Calculated properties

Ba4Fe (#221) was studied in LDA (remark: doubtful: it includes the strain energy of another functional's geometry), where its E_form equals 0.49 eV/atom. Within r²SCAN, Cr4Al3 (#139) (+0.8% (001) biaxial strain) (remark: doubtful) is found to have a cell volume per atom of 13.6 Å³ per atom. Within GGA-PBEsol, TaMoCo3Al3 (Pmm2) is found to have a N(E) within ~0.2 eV of EF of 0.894 states/eV per atom, a spin polarization ratio near the Fermi energy of -14.47 %, a largest local spin magnetic moment μ_spin of 0.936 Bohr magnetons, a MAE (positive for easy axis) of -0.025 meV per atom, a MAE per unit volume (positive for easy-axis anisotropy) of -0.302 MJ/m³ and a mL (most magnetic element) of 0.024 Bohr magnetons. Within r²SCAN, Ta3WB3 (R3m) (at 3 GPa) is found to have a volume strain εV of -1.183 %.